Relaxed structures from a DFT study of Pt(MeCp)Me3 adsorbed on bare wurtzite ZnO(10-10)

They can include metastable forms and reference structures, such as a clean host or a free molecule. Learned potentials proposed many of the starting structures, and made any amorphous part.

A slab (C9H16O64PtZn64), relaxed in r2SCAN+rVV10 with the first 64 atoms held:
154
Lattice="12.9027 0 0 0 10.3924 0 0 0 30" pbc="T T F"
O 1.611 1.972 5
O 4.837 1.972 5
O 8.062 1.972 5
O 11.288 1.972 5
O 1.611 7.168 5
O 4.837 7.168 5
O 8.062 7.168 5
O 11.288 7.168 5
Zn 1.607 0.163 5.344
Zn 4.833 0.163 5.344
Zn 8.059 0.163 5.344
Zn 11.284 0.163 5.344
Zn 1.607 5.359 5.344
Zn 4.833 5.359 5.344
Zn 8.059 5.359 5.344
Zn 11.284 5.359 5.344
Zn 3.224 2.578 5.815
Zn 6.45 2.578 5.815
Zn 9.675 2.578 5.815
Zn 12.901 2.578 5.815
Zn 3.224 7.774 5.815
Zn 6.45 7.774 5.815
Zn 9.675 7.774 5.815
Zn 12.901 7.774 5.815
O 3.22 4.541 5.964
O 6.446 4.541 5.964
O 9.671 4.541 5.964
O 12.897 4.541 5.964
O 3.22 9.737 5.964
O 6.446 9.737 5.964
O 9.671 9.737 5.964
O 12.897 9.737 5.964
O 0.003 1.941 7.765
O 3.228 1.941 7.765
O 6.454 1.941 7.765
O 9.68 1.941 7.765
O 0.003 7.137 7.765
O 3.228 7.137 7.765
O 6.454 7.137 7.765
O 9.68 7.137 7.765
Zn -0.001 5.179 7.878
Zn 3.225 5.179 7.878
Zn 6.45 5.179 7.878
Zn 9.676 5.179 7.878
Zn -0.001 10.376 7.878
Zn 3.225 10.376 7.878
Zn 6.45 10.376 7.878
Zn 9.676 10.376 7.878
Zn 1.616 2.556 8.675
Zn 4.841 2.556 8.675
Zn 8.067 2.556 8.675
Zn 11.293 2.556 8.675
Zn 1.616 7.752 8.675
Zn 4.841 7.752 8.675
Zn 8.067 7.752 8.675
Zn 11.293 7.752 8.675
O 1.612 4.53 8.758
O 4.838 4.53 8.758
O 8.064 4.53 8.758
O 11.289 4.53 8.758
O 1.612 9.726 8.758
O 4.838 9.726 8.758
O 8.064 9.726 8.758
O 11.289 9.726 8.758
O 1.617 1.929 10.546
O 1.616 7.127 10.543
O 11.282 7.114 10.547
O 4.826 1.946 10.567
O 8.066 1.935 10.566
O 11.308 1.946 10.57
Zn 11.303 5.14 10.65
Zn 1.61 5.159 10.629
Zn 8.066 5.151 10.646
O 4.848 7.116 10.551
O 8.067 7.128 10.565
Zn 8.066 10.35 10.644
Zn 1.614 10.354 10.632
Zn 4.847 10.365 10.633
Zn 11.284 10.365 10.636
Zn 4.825 5.141 10.65
Zn 6.445 2.579 11.447
Zn 9.687 2.577 11.446
Zn 3.232 7.773 11.415
Zn 6.45 7.772 11.444
Zn 9.684 7.772 11.447
Zn 12.898 7.788 11.398
Zn 0.035 2.561 11.483
Zn 3.2 2.576 11.476
O 3.233 9.731 11.528
O 12.9 9.744 11.537
O 0.021 4.527 11.571
O 3.201 4.541 11.576
O 6.447 4.539 11.556
O 9.682 4.537 11.56
O 6.451 9.733 11.552
O 9.68 9.733 11.555
O 0.002 7.09 13.26
O 3.228 7.091 13.299
Zn 3.217 0.012 13.44
O 6.448 1.94 13.361
O 9.692 1.939 13.366
O 0.056 1.979 13.385
O 3.179 1.983 13.363
O 6.439 7.144 13.365
O 9.697 7.142 13.366
Zn 0.013 0.007 13.471
Zn 0.035 5.128 13.486
Zn 3.185 5.125 13.5
Zn 6.432 5.173 13.502
Zn 9.691 5.174 13.508
Zn 6.449 10.363 13.499
Zn 9.689 10.36 13.507
Zn 1.608 7.895 13.917
Zn 4.822 2.726 14.009
Zn 11.317 2.744 13.98
Zn 8.069 2.764 13.953
Zn 8.069 7.948 13.961
Zn 11.339 7.943 13.97
Zn 4.802 7.952 13.962
O 1.623 9.709 14.243
O 4.817 4.561 14.32
O 8.061 4.574 14.309
O 11.309 4.562 14.325
O 4.814 9.768 14.302
O 8.065 9.759 14.316
O 11.317 9.759 14.308
Zn 1.622 2.66 14.395
O 1.602 4.602 14.552
H 1.77 0.698 15.737
H 12.318 6.3 15.656
H 3.709 6.094 15.796
H 4.415 1.177 15.864
H 0.568 7.685 15.914
H 2.715 7.582 16.119
C 1.735 1.648 16.275
H 4.875 2.868 16.346
C 0.147 6.759 16.33
C 3.02 6.594 16.485
C 4.292 1.973 16.61
H 12.45 1.863 16.687
Pt 1.491 5.274 16.742
C 2.858 2.312 16.84
C 0.56 2.198 16.872
H 12.551 7.042 17.258
H 4.755 1.587 17.525
H 3.506 6.731 17.452
C 2.384 3.284 17.743
C 0.942 3.188 17.781
H 0.291 3.625 18.523
H 3.014 3.769 18.475
C 1.358 5.965 18.658
H 1.557 7.036 18.692
H 0.349 5.789 19.034
H 2.072 5.45 19.302

A slab (C9H16O64PtZn64), relaxed in r2SCAN+rVV10 with the first 64 atoms held:
154
Lattice="12.9027 0 0 0 10.3924 0 0 0 30" pbc="T T F"
O 1.611 1.972 5
O 4.837 1.972 5
O 8.062 1.972 5
O 11.288 1.972 5
O 1.611 7.168 5
O 4.837 7.168 5
O 8.062 7.168 5
O 11.288 7.168 5
Zn 1.607 0.163 5.344
Zn 4.833 0.163 5.344
Zn 8.059 0.163 5.344
Zn 11.284 0.163 5.344
Zn 1.607 5.359 5.344
Zn 4.833 5.359 5.344
Zn 8.059 5.359 5.344
Zn 11.284 5.359 5.344
Zn 3.224 2.578 5.815
Zn 6.45 2.578 5.815
Zn 9.675 2.578 5.815
Zn 12.901 2.578 5.815
Zn 3.224 7.774 5.815
Zn 6.45 7.774 5.815
Zn 9.675 7.774 5.815
Zn 12.901 7.774 5.815
O 3.22 4.541 5.964
O 6.446 4.541 5.964
O 9.671 4.541 5.964
O 12.897 4.541 5.964
O 3.22 9.737 5.964
O 6.446 9.737 5.964
O 9.671 9.737 5.964
O 12.897 9.737 5.964
O 0.003 1.941 7.765
O 3.228 1.941 7.765
O 6.454 1.941 7.765
O 9.68 1.941 7.765
O 0.003 7.137 7.765
O 3.228 7.137 7.765
O 6.454 7.137 7.765
O 9.68 7.137 7.765
Zn -0.001 5.179 7.878
Zn 3.225 5.179 7.878
Zn 6.45 5.179 7.878
Zn 9.676 5.179 7.878
Zn -0.001 10.376 7.878
Zn 3.225 10.376 7.878
Zn 6.45 10.376 7.878
Zn 9.676 10.376 7.878
Zn 1.616 2.556 8.675
Zn 4.841 2.556 8.675
Zn 8.067 2.556 8.675
Zn 11.293 2.556 8.675
Zn 1.616 7.752 8.675
Zn 4.841 7.752 8.675
Zn 8.067 7.752 8.675
Zn 11.293 7.752 8.675
O 1.612 4.53 8.758
O 4.838 4.53 8.758
O 8.064 4.53 8.758
O 11.289 4.53 8.758
O 1.612 9.726 8.758
O 4.838 9.726 8.758
O 8.064 9.726 8.758
O 11.289 9.726 8.758
O 1.65 7.116 10.532
O 11.255 7.12 10.539
O 1.633 1.939 10.553
O 11.277 1.94 10.551
O 4.813 1.959 10.593
O 8.087 1.959 10.591
Zn 1.642 5.15 10.63
Zn 11.269 5.151 10.633
O 4.841 7.108 10.558
O 8.049 7.106 10.552
Zn 1.644 10.365 10.625
Zn 4.85 10.372 10.632
Zn 8.051 10.373 10.633
Zn 11.258 10.366 10.62
Zn 4.82 5.131 10.671
Zn 8.081 5.128 10.669
Zn 0.007 7.791 11.316
Zn 0.004 2.563 11.437
Zn 3.239 7.767 11.449
Zn 6.447 7.765 11.444
Zn 9.649 7.771 11.427
O 12.9 9.738 11.45
Zn 3.185 2.579 11.536
Zn 6.45 2.585 11.453
Zn 9.717 2.577 11.523
O 0.005 4.526 11.493
O 3.248 9.73 11.534
O 9.655 9.732 11.536
O 3.203 4.543 11.636
O 6.451 4.542 11.583
O 9.7 4.54 11.625
O 6.452 9.731 11.553
O 0.015 7.05 13.148
Zn 12.882 0.04 13.343
O 12.896 2.011 13.299
O 9.642 7.076 13.333
O 6.448 1.948 13.379
Zn 0.029 5.099 13.363
O 3.209 7.088 13.355
O 6.45 7.14 13.37
Zn 3.239 0.017 13.459
Zn 9.687 0.01 13.464
O 3.152 1.999 13.468
O 9.763 1.992 13.451
Zn 6.46 5.17 13.54
Zn 6.45 10.366 13.5
Zn 3.146 5.125 13.604
Zn 9.75 5.119 13.593
Zn 11.315 7.851 13.788
Zn 1.562 7.934 13.878
Zn 4.808 7.944 13.949
Zn 8.084 2.733 13.99
Zn 4.825 2.761 13.991
Zn 8.075 7.971 13.956
O 11.31 9.655 14.129
O 1.588 9.759 14.127
O 4.827 9.758 14.301
O 8.084 9.784 14.309
Zn 1.511 2.597 14.404
Zn 11.386 2.684 14.362
O 8.087 4.549 14.355
O 4.822 4.575 14.357
O 1.508 4.536 14.535
O 11.417 4.625 14.511
H 12.755 7.792 15.489
H 11.488 0.493 15.673
H 1.248 0.532 15.807
H 1.591 7.31 15.769
C 12.061 1.318 16.087
C 0.541 7.208 16.105
C 0.61 1.335 16.167
Pt 0.131 5.199 16.332
H 9.499 1.835 16.702
H 9.759 3.59 16.652
C 11.56 2.397 16.806
C 0.966 2.417 16.954
C 10.113 2.651 17.092
H 2.571 5.2 17.053
H 0.523 7.693 17.082
H 11.159 6.753 17.244
H 1.971 2.663 17.273
C 12.684 3.157 17.312
C 1.666 5.357 17.647
C 11.653 5.872 17.661
H 10.91 5.097 17.837
H 1.704 6.334 18.124
H 9.935 2.715 18.169
H 12.6 3.63 18.281
H 1.588 4.59 18.416
H 12.121 6.149 18.608

A slab (C9H16O64PtZn64), relaxed in r2SCAN+rVV10 with the first 64 atoms held:
154
Lattice="12.9027 0 0 0 10.3924 0 0 0 30" pbc="T T F"
O 1.611 1.972 5
O 4.837 1.972 5
O 8.062 1.972 5
O 11.288 1.972 5
O 1.611 7.168 5
O 4.837 7.168 5
O 8.062 7.168 5
O 11.288 7.168 5
Zn 1.607 0.163 5.344
Zn 4.833 0.163 5.344
Zn 8.059 0.163 5.344
Zn 11.284 0.163 5.344
Zn 1.607 5.359 5.344
Zn 4.833 5.359 5.344
Zn 8.059 5.359 5.344
Zn 11.284 5.359 5.344
Zn 3.224 2.578 5.815
Zn 6.45 2.578 5.815
Zn 9.675 2.578 5.815
Zn 12.901 2.578 5.815
Zn 3.224 7.774 5.815
Zn 6.45 7.774 5.815
Zn 9.675 7.774 5.815
Zn 12.901 7.774 5.815
O 3.22 4.541 5.964
O 6.446 4.541 5.964
O 9.671 4.541 5.964
O 12.897 4.541 5.964
O 3.22 9.737 5.964
O 6.446 9.737 5.964
O 9.671 9.737 5.964
O 12.897 9.737 5.964
O 0.003 1.941 7.765
O 3.228 1.941 7.765
O 6.454 1.941 7.765
O 9.68 1.941 7.765
O 0.003 7.137 7.765
O 3.228 7.137 7.765
O 6.454 7.137 7.765
O 9.68 7.137 7.765
Zn -0.001 5.179 7.878
Zn 3.225 5.179 7.878
Zn 6.45 5.179 7.878
Zn 9.676 5.179 7.878
Zn -0.001 10.376 7.878
Zn 3.225 10.376 7.878
Zn 6.45 10.376 7.878
Zn 9.676 10.376 7.878
Zn 1.616 2.556 8.675
Zn 4.841 2.556 8.675
Zn 8.067 2.556 8.675
Zn 11.293 2.556 8.675
Zn 1.616 7.752 8.675
Zn 4.841 7.752 8.675
Zn 8.067 7.752 8.675
Zn 11.293 7.752 8.675
O 1.612 4.53 8.758
O 4.838 4.53 8.758
O 8.064 4.53 8.758
O 11.289 4.53 8.758
O 1.612 9.726 8.758
O 4.838 9.726 8.758
O 8.064 9.726 8.758
O 11.289 9.726 8.758
O 1.621 1.929 10.555
O 4.834 1.93 10.556
O 8.059 1.928 10.555
O 11.294 1.93 10.556
Zn 1.618 5.162 10.639
Zn 4.837 5.16 10.642
Zn 8.062 5.162 10.637
Zn 11.289 5.16 10.637
O 1.609 7.133 10.565
O 4.848 7.132 10.566
O 8.073 7.13 10.561
O 11.285 7.129 10.56
Zn 1.617 10.345 10.641
Zn 4.836 10.345 10.641
Zn 8.062 10.342 10.641
Zn 11.292 10.344 10.64
Zn 0.008 2.577 11.425
Zn 3.227 2.583 11.438
Zn 6.447 2.579 11.429
Zn 9.675 2.574 11.423
Zn 3.228 7.774 11.44
O 0.003 4.535 11.545
O 9.675 4.532 11.545
Zn 6.471 7.773 11.462
Zn 9.68 7.774 11.48
Zn 12.887 7.776 11.456
O 0.004 9.735 11.548
O 6.447 9.732 11.547
O 9.678 9.735 11.537
O 3.226 4.541 11.564
O 6.451 4.538 11.555
O 3.226 9.732 11.559
O 0.017 1.931 13.337
O 6.438 1.934 13.34
O 9.674 1.925 13.333
O 3.225 1.945 13.354
O 3.228 7.138 13.359
O 6.468 7.142 13.37
O 9.683 7.148 13.371
O 12.896 7.144 13.362
Zn 0.005 5.183 13.473
Zn 3.224 5.176 13.514
Zn 6.451 5.18 13.493
Zn 9.672 5.189 13.471
Zn 9.678 10.337 13.479
Zn 3.225 10.37 13.504
Zn 6.454 10.354 13.491
Zn 12.899 10.351 13.493
Zn 8.059 2.737 13.933
Zn 11.295 2.731 13.916
Zn 1.613 2.767 13.963
Zn 4.838 2.766 13.961
Zn 1.61 7.958 13.966
Zn 4.848 7.957 13.964
Zn 8.073 7.917 14.137
Zn 11.291 7.915 14.134
O 8.067 4.545 14.313
O 11.29 4.543 14.284
O 1.602 4.572 14.338
O 4.843 4.571 14.336
O 1.613 9.765 14.328
O 4.838 9.765 14.324
O 8.063 9.772 14.308
O 11.29 9.77 14.316
H 8.126 6.428 15.72
H 11.296 6.39 15.678
H 9.727 3.641 16.01
H 8.739 8.092 16.258
H 10.918 8.073 16.353
H 12.448 4.218 16.461
C 11.193 7.034 16.569
C 8.342 7.115 16.558
C 9.712 3.878 17.061
H 12.151 7.047 17.094
H 7.421 7.286 17.118
H 12.52 2.788 17.499
C 12.279 3.856 17.478
H 7.533 4.11 17.481
Pt 9.736 6.097 17.691
C 8.55 4.14 17.845
C 10.863 4.064 17.892
H 0.068 4.364 18.152
H 9.781 8.709 18.247
C 9.777 7.806 18.858
C 8.964 4.509 19.151
C 10.401 4.467 19.176
H 8.894 7.818 19.499
H 10.677 7.792 19.474
H 11.028 4.68 20.028
H 8.319 4.759 19.979

A slab (C9H16O64PtZn64), relaxed in r2SCAN+rVV10 with the first 64 atoms held:
154
Lattice="12.9027 0 0 0 10.3924 0 0 0 30" pbc="T T F"
O 1.611 1.972 5
O 4.837 1.972 5
O 8.062 1.972 5
O 11.288 1.972 5
O 1.611 7.168 5
O 4.837 7.168 5
O 8.062 7.168 5
O 11.288 7.168 5
Zn 1.607 0.163 5.344
Zn 4.833 0.163 5.344
Zn 8.059 0.163 5.344
Zn 11.284 0.163 5.344
Zn 1.607 5.359 5.344
Zn 4.833 5.359 5.344
Zn 8.059 5.359 5.344
Zn 11.284 5.359 5.344
Zn 3.224 2.578 5.815
Zn 6.45 2.578 5.815
Zn 9.675 2.578 5.815
Zn 12.901 2.578 5.815
Zn 3.224 7.774 5.815
Zn 6.45 7.774 5.815
Zn 9.675 7.774 5.815
Zn 12.901 7.774 5.815
O 3.22 4.541 5.964
O 6.446 4.541 5.964
O 9.671 4.541 5.964
O 12.897 4.541 5.964
O 3.22 9.737 5.964
O 6.446 9.737 5.964
O 9.671 9.737 5.964
O 12.897 9.737 5.964
O 0.003 1.941 7.765
O 3.228 1.941 7.765
O 6.454 1.941 7.765
O 9.68 1.941 7.765
O 0.003 7.137 7.765
O 3.228 7.137 7.765
O 6.454 7.137 7.765
O 9.68 7.137 7.765
Zn -0.001 5.179 7.878
Zn 3.225 5.179 7.878
Zn 6.45 5.179 7.878
Zn 9.676 5.179 7.878
Zn -0.001 10.376 7.878
Zn 3.225 10.376 7.878
Zn 6.45 10.376 7.878
Zn 9.676 10.376 7.878
Zn 1.616 2.556 8.675
Zn 4.841 2.556 8.675
Zn 8.067 2.556 8.675
Zn 11.293 2.556 8.675
Zn 1.616 7.752 8.675
Zn 4.841 7.752 8.675
Zn 8.067 7.752 8.675
Zn 11.293 7.752 8.675
O 1.612 4.53 8.758
O 4.838 4.53 8.758
O 8.064 4.53 8.758
O 11.289 4.53 8.758
O 1.612 9.726 8.758
O 4.838 9.726 8.758
O 8.064 9.726 8.758
O 11.289 9.726 8.758
O 1.641 1.932 10.544
O 11.26 1.933 10.544
O 1.63 7.124 10.54
O 4.84 1.937 10.565
O 8.07 1.939 10.57
Zn 1.639 5.166 10.621
Zn 11.271 5.173 10.625
O 4.816 7.127 10.575
O 8.069 7.124 10.573
O 11.288 7.135 10.556
Zn 1.634 10.349 10.634
Zn 4.844 10.347 10.638
Zn 8.062 10.35 10.642
Zn 11.267 10.35 10.632
Zn 8.068 5.149 10.658
Zn 4.821 5.155 10.661
Zn -0.001 2.568 11.366
Zn 6.452 2.577 11.448
Zn 0.026 7.793 11.422
Zn 6.44 7.769 11.442
Zn 3.23 2.58 11.457
Zn 9.68 2.587 11.465
O 0.003 4.529 11.491
Zn 3.194 7.761 11.515
Zn 9.688 7.765 11.469
O 3.239 9.726 11.539
O 12.898 9.744 11.487
O 3.204 4.542 11.616
O 6.446 4.537 11.572
O 9.692 4.55 11.604
O 6.454 9.732 11.556
O 9.668 9.727 11.558
O 12.898 1.922 13.223
Zn 0.035 5.213 13.333
O 0.033 7.156 13.276
O 3.239 1.934 13.364
O 6.449 1.941 13.371
O 9.685 1.956 13.384
O 3.149 7.136 13.41
O 6.447 7.136 13.365
O 9.721 7.127 13.398
Zn 0.009 10.345 13.413
Zn 6.438 5.174 13.523
Zn 3.24 10.335 13.476
Zn 6.445 10.355 13.508
Zn 9.671 10.367 13.496
Zn 3.144 5.179 13.565
Zn 9.721 5.164 13.554
Zn 1.586 2.631 13.996
Zn 11.339 2.663 14.029
Zn 4.838 2.774 13.976
Zn 8.061 2.764 13.98
Zn 4.795 7.917 13.968
Zn 8.078 7.939 13.963
Zn 11.356 7.97 14.007
O 4.798 4.584 14.34
O 8.078 4.577 14.336
O 4.841 9.732 14.324
O 1.608 9.81 14.258
O 8.066 9.751 14.317
O 11.302 9.793 14.289
O 1.495 4.461 14.421
O 11.395 4.522 14.364
Zn 1.552 7.936 14.373
H 12.126 6.422 15.428
H 11.94 1.659 15.84
H 2.066 6.194 15.833
H 0.794 1.708 15.884
Pt 12.781 4.295 16.227
C 1.321 6.912 16.171
C 12.795 2.201 16.288
C 12.793 6.541 16.287
H 10.395 4.749 17.014
H 3.151 9.239 17.125
H 3.752 7.587 17.222
C 1.618 7.764 17.249
H 12.762 1.918 17.342
H 2.191 4.049 17.316
C 12.29 7.327 17.37
C 11.225 4.246 17.518
H 11.245 7.394 17.646
C 2.977 8.264 17.592
H 10.944 3.219 17.753
C 1.203 4.217 17.756
C 0.418 8.044 17.949
H 1.195 5.172 18.284
H 11.479 4.776 18.435
H 0.972 3.411 18.452
H 3.108 8.384 18.668
H 0.333 8.708 18.798

A slab (C9H16O64PtZn64), relaxed in r2SCAN+rVV10 with the first 64 atoms held:
154
Lattice="12.9027 0 0 0 10.3924 0 0 0 30" pbc="T T F"
O 1.611 1.972 5
O 4.837 1.972 5
O 8.062 1.972 5
O 11.288 1.972 5
O 1.611 7.168 5
O 4.837 7.168 5
O 8.062 7.168 5
O 11.288 7.168 5
Zn 1.607 0.163 5.344
Zn 4.833 0.163 5.344
Zn 8.059 0.163 5.344
Zn 11.284 0.163 5.344
Zn 1.607 5.359 5.344
Zn 4.833 5.359 5.344
Zn 8.059 5.359 5.344
Zn 11.284 5.359 5.344
Zn 3.224 2.578 5.815
Zn 6.45 2.578 5.815
Zn 9.675 2.578 5.815
Zn 12.901 2.578 5.815
Zn 3.224 7.774 5.815
Zn 6.45 7.774 5.815
Zn 9.675 7.774 5.815
Zn 12.901 7.774 5.815
O 3.22 4.541 5.964
O 6.446 4.541 5.964
O 9.671 4.541 5.964
O 12.897 4.541 5.964
O 3.22 9.737 5.964
O 6.446 9.737 5.964
O 9.671 9.737 5.964
O 12.897 9.737 5.964
O 0.003 1.941 7.765
O 3.228 1.941 7.765
O 6.454 1.941 7.765
O 9.68 1.941 7.765
O 0.003 7.137 7.765
O 3.228 7.137 7.765
O 6.454 7.137 7.765
O 9.68 7.137 7.765
Zn -0.001 5.179 7.878
Zn 3.225 5.179 7.878
Zn 6.45 5.179 7.878
Zn 9.676 5.179 7.878
Zn -0.001 10.376 7.878
Zn 3.225 10.376 7.878
Zn 6.45 10.376 7.878
Zn 9.676 10.376 7.878
Zn 1.616 2.556 8.675
Zn 4.841 2.556 8.675
Zn 8.067 2.556 8.675
Zn 11.293 2.556 8.675
Zn 1.616 7.752 8.675
Zn 4.841 7.752 8.675
Zn 8.067 7.752 8.675
Zn 11.293 7.752 8.675
O 1.612 4.53 8.758
O 4.838 4.53 8.758
O 8.064 4.53 8.758
O 11.289 4.53 8.758
O 1.612 9.726 8.758
O 4.838 9.726 8.758
O 8.064 9.726 8.758
O 11.289 9.726 8.758
O 1.641 1.932 10.544
O 11.261 1.933 10.544
O 1.631 7.123 10.54
O 4.842 1.937 10.565
O 8.071 1.94 10.571
Zn 1.639 5.166 10.621
Zn 11.271 5.173 10.625
O 4.819 7.127 10.574
O 8.071 7.124 10.572
O 11.289 7.135 10.556
Zn 1.634 10.349 10.634
Zn 4.846 10.347 10.638
Zn 8.063 10.35 10.642
Zn 11.268 10.35 10.632
Zn 8.07 5.148 10.658
Zn 4.823 5.155 10.66
Zn 0 2.569 11.367
Zn 6.453 2.577 11.448
Zn 0.028 7.793 11.423
Zn 6.442 7.769 11.442
Zn 3.231 2.58 11.457
Zn 9.681 2.587 11.466
O 0.003 4.53 11.492
Zn 3.196 7.761 11.512
Zn 9.689 7.765 11.469
O 3.24 9.726 11.538
O 12.899 9.744 11.487
O 3.206 4.542 11.614
O 6.447 4.538 11.572
O 9.694 4.55 11.605
O 6.455 9.732 11.556
O 9.669 9.727 11.559
O 12.897 1.923 13.222
Zn 0.037 5.213 13.335
O 0.035 7.156 13.278
O 3.241 1.933 13.364
O 6.451 1.942 13.372
O 9.688 1.957 13.385
O 3.153 7.135 13.406
O 6.45 7.136 13.365
O 9.723 7.126 13.398
Zn 0.009 10.346 13.413
Zn 6.441 5.174 13.523
Zn 3.242 10.335 13.475
Zn 6.447 10.355 13.508
Zn 9.673 10.368 13.497
Zn 3.148 5.178 13.562
Zn 9.725 5.164 13.557
Zn 1.586 2.627 13.997
Zn 11.341 2.667 14.03
Zn 4.839 2.775 13.976
Zn 8.062 2.764 13.981
Zn 4.797 7.917 13.967
Zn 8.081 7.94 13.963
Zn 11.357 7.97 14.004
O 4.801 4.584 14.34
O 8.081 4.577 14.336
O 4.843 9.732 14.324
O 1.609 9.811 14.257
O 8.067 9.752 14.317
O 11.303 9.793 14.29
O 1.5 4.46 14.417
O 11.399 4.524 14.371
Zn 1.557 7.937 14.371
H 12.15 6.427 15.44
H 11.958 1.659 15.839
H 2.094 6.189 15.821
H 0.812 1.701 15.878
Pt 12.806 4.293 16.228
C 1.353 6.907 16.167
C 12.816 2.198 16.285
C 12.825 6.537 16.295
H 10.431 4.754 17.046
H 3.195 9.229 17.114
H 3.794 7.576 17.192
C 1.661 7.756 17.244
H 12.787 1.914 17.339
H 2.228 4.049 17.287
C 12.334 7.323 17.384
C 11.264 4.245 17.537
C 3.025 8.251 17.576
C 1.246 4.209 17.741
H 11.291 7.392 17.669
H 10.98 3.218 17.77
C 0.468 8.036 17.955
H 1.239 5.16 18.276
H 1.026 3.396 18.433
H 11.531 4.768 18.454
H 3.168 8.363 18.651
H 0.392 8.699 18.807
